We ran r2SCAN ΔSCF on substitutional As on the O site in zinc(II) oxide (ZnO) (charge -1, atom: Zn with 3 O at 1.99 Å and 1 As at 2.28 Å, 2.3 Å from the defect) (remark: such values missed their lab check, which had only other elements) and found that its Zn 2p core-electron binding energy shift (ΔCEBE) relative to the pristine lattice is -0.61 eV, its Zn 2p initial-state CLS vs. defect-free bulk is -0.03 eV and its final-state term of the Zn 2p CLS (referenced to the defect-free bulk) is -0.58 eV.
When the gas-phase reaction SiH3(CH2Ph) → SiH3 + CH2Ph is calculated with PBE0-D3(BJ), the enthalpy of bond dissociation at 298 K is 299.3 kJ/mol and the molar reaction entropy Δ_rS_m at 298 K and 1 bar is 162 J/(mol K).
We ran r2SCAN+rVV10//rev-vdW-DF2 on Cl transfer from adsorbed SiCl3F to the Mo/Si-terminated tetragonal MoSi2(110) surface to give SiCl2F* and Cl* (remark: not checked against measurements) and found that its surface reaction energy ΔE, each adsorbate in its own cell is -0.34 eV.
When a C atom (in C2H5S; bonded to 3 H and C) of the adsorbed product of the step OH* + EtSH → SEt* + H2O on hydroxylated (001) surface of anatase TiO2 with 4.7 terminal OH groups per nm² (0.78 nm⁻² coverage) is calculated with PBEsol ΔSCF on r2SCAN+rVV10 geometries (remark: its lab check passed, but had no case like this; the real surface's full reconstruction is left out; the product may have lower forms), the C 1s XPS binding energy referred to the vacuum level of the surface before adsorption and calibrated to a single measured peak is 289.81 eV.
We ran DD-r2SCAN on substitutional Si on the Zr site in monoclinic zirconium dioxide [P21/c, no. 14] (spin magnetic moments of 1 and 0 μB in charge states +1 and 0, respectively, metastable in charge state +1) and found that its (+/0) defect level above the top of the valence band is 1.10 eV and its (+/0) defect level below the bottom of the conduction band is 4.91 eV.
When the polar Pca2₁ phase of HfO2 with 3.12 cat.% Mg and compensating vacancies on 1.56% of O sites ((001) film with ε_xx = ε_yy = -1% in the film plane, one quasirandom Hf31MgO63 supercell, monodomain, index 1 for the long axis, index 3 for the polarization direction relative to fluorite) is calculated with PBEsol (remark: not checked against measurements), the piezoelectric constant e33 is -0.90 C/m2, the piezoelectric constant e31 is -0.99 C/m2, the piezoelectric constant e32 is -1.33 C/m2, the piezoelectric constant e15 is -0.11 C/m2 and the piezoelectric constant e24 is 0.73 C/m2.
When 2L-ZrSe2 (antiparallel, AbC AcB → AbC BaC sliding) (vertical pressure P_z = 2 GPa, site labels in bottom-up order, uppercase anions) is calculated with r2SCAN+rVV10 (remark: not checked against measurements), the shear domain-wall energy per unit length in the FK model is 0.887 eV/nm, the Frenkel-Kontorova tensile soliton energy is 1.394 eV/nm and the domain wall (DW) width (tensile type, Frenkel-Kontorova estimate) is 5.18 nm.
We ran PBEsol on the solute W on the (110) surface of Mo [Im-3m] (unreconstructed, with the step along [1-11], on the vicinal (5 4 -1) surface with terraces 11.5 Å wide, one W per 8.1 Å of step, with W in place of a top-layer Mo atom in the terrace's middle) (remark: converged only to about 0.04 eV) and found that its change in work function (Φ − Φ_clean) is 0.02 eV.
When the reaction TiH(NH2)F* → TiHF* + NH2* on N/Ti-terminated TiN(100) is calculated with harmonic transition-state theory on RPBE//rev-vdW-DF2, the log10 of the forward rate constant in s⁻¹ at 200 °C is -4.6, the log10 of the forward rate constant in s⁻¹ at 300 °C is -1.6, the log10 of the forward rate constant in s⁻¹ at 400 °C is 0.5 and the base-10 logarithm of the per-site reverse rate constant in s⁻¹ at 300 °C and unit coverages is 9.2.
When an unsupported 6-cation-layer HfO2 (001) slab cleaved from the monoclinic P21/c phase (after adsorption of 4 H2O per 26 Å² on each of the two surfaces) is calculated with LDA on r2SCAN+rVV10 geometries (remark: not checked against measurements), the relative energy (references: bulk monoclinic P21/c and free H2O, 0 K) is -484.8 meV per cation.
We ran ωB97M-V//ωB97X-D3(BJ) on the product complex of the gas-phase abstraction MoF6 + CH3 → MoF5 + CH3F (doublet) (remark: not checked against measurements) and found that its enthalpy change from the free reactants at 298 K is -171.9 kJ/mol.
When the dissociation of adsorbed CHCCHC into adsorbed CCHCC and H on the Al/Ir-terminated IrAl(110) surface is calculated with harmonic transition-state theory on r2SCAN+rVV10//rev-vdW-DF2 (remark: the same calculation in rev-vdW-DF2 missed its lab check on barriers; a much lower path may exist), the log10 of the forward rate constant in s⁻¹ at 200 °C is 0.7, the log10 of the forward rate constant in s⁻¹ at 300 °C is 3.0, the log10 of the forward rate constant in s⁻¹ at 400 °C is 4.6 and the base-10 logarithm of the per-site reverse rate constant in s⁻¹ at 300 °C and unit coverages is 3.8.